Calculated properties

With BEEF-vdW, on RPBE's structures, we obtain for ScAu2Ga(0 0 1) surface [No. 123] (slab: large) a ΔE_ads of H* (DFT, BEEF-vdW) of -0.08 eV, a ΔE_ads of S* (DFT, BEEF-vdW) of -1.07 eV and an E_ads(H) − E_ads(S) (BEEF-vdW) of 0.99 eV. Calculations on RhOs3Te8(10-11) surface [No. 148] (slab: large) with BEEF-vdW, on RPBE's structures yield a ΔE_ads of H* (DFT, BEEF-vdW) of -0.59 eV, a ΔE_ads of O* (DFT, BEEF-vdW) of 1.07 eV and an E_ads(H) − E_ads(O) (BEEF-vdW) of -1.65 eV. With BEEF-vdW, on RPBE's structures, we obtain for Hf3PdSb7(1 0 0) surface [No. 62] a ΔE_ads of H* (DFT, BEEF-vdW) of 0.04 eV. With BEEF-vdW, on RPBE's structures, we obtain for the (001) surface of ScAu2In [P4/mmm] (slab: large) a ΔE_ads of H* (DFT, BEEF-vdW) of 0.15 eV, a ΔE_ads of S* (DFT, BEEF-vdW) of -0.94 eV and an E_ads(H) − E_ads(S) (BEEF-vdW) of 1.09 eV. Calculations on ZrGa2Ge(0 1 0) surface [No. 63] (slab: large) with BEEF-vdW, on RPBE's structures yield a ΔE_ads of H* (DFT, BEEF-vdW) of 0.13 eV, a ΔE_OH* (BEEF-vdW) of 0.08 eV and a ΔE_H* − ΔE_OH* (BEEF-vdW) of 0.05 eV. With BEEF-vdW, on RPBE's structures, we obtain for Cs3Ir6Ge5Si(0 0 1) surface [No. 44] (slab: large) a ΔE_ads of H* (DFT, BEEF-vdW) of -0.77 eV, a ΔE_CO* (BEEF-vdW) of -0.92 eV and a ΔE_H* − ΔE_CO* (BEEF-vdW) of 0.15 eV. Calculations on the (211) surface of Mg2Cu [I4/mcm] (slab: large) with BEEF-vdW, on RPBE's structures yield a ΔE_ads of H* (DFT, BEEF-vdW) of -0.10 eV. Calculations on Ni2Cu3Bi(0 0 1) surface [No. 129] (slab: large) with BEEF-vdW, on RPBE's structures yield a ΔE_ads of H* (DFT, BEEF-vdW) of -0.09 eV, a ΔE_ads of S* (DFT, BEEF-vdW) of 0.49 eV and an E_ads(H) − E_ads(S) (BEEF-vdW) of -0.58 eV.